- amorphous oxide of Ga and Zn in the atomic ratio 1:5, Zn atom (bonded to 5 O; to 4 O without the defect; 2.80 Å from the defect) at interstitial H (charge -1; as a hydroxyl; nearest metals Zn at 2.4 Å, Zn at 2.5 Å, Zn at 2.5 Å, Zn at 2.8 Å and Zn at 3.1 Å): DFT (r2SCAN) (remark: such values missed their lab check; a learned potential made the glass; it may ionize in a larger cell; metals trap two of the electrons, and in HSE06 such forms are almost never as stable as charge +1) nuclear quadrupole coupling constant C_Q of ⁶⁷Zn -15.1 MHz, EFG tensor asymmetry 0.82